Calculated properties

zircon-type HfSiO<sub>4</sub>, complex of a substitutional F impurity at the O site and an O vacancy (F<sub>O</sub>–V<sub>O</sub>), C1-symmetric defect with net charge +3; r2SCAN; bond length F-Hf (the shortest at the defect): 2.078 Å; net spin moment: 0 μB